Simulation summary

## orthorhombic LiMnVO4 (space group Cmcm, no. 63)
HSE06 results
calculated smallest direct gap: 3.82 eV
crystal density: 3.71 g/cm3
energy above the convex hull of competing phases: -6 meV/atom